When tetragonal In₂PAs (No. 115) is calculated with HSE06@PBE, the theoretical band gap is 0.75 eV.

When the (112̄0) facet of rhombohedral Ge₂TeSe (No. 160) (10.1-Å-thick slab) is calculated with HSE06, the theoretical band gap is 0.94 eV.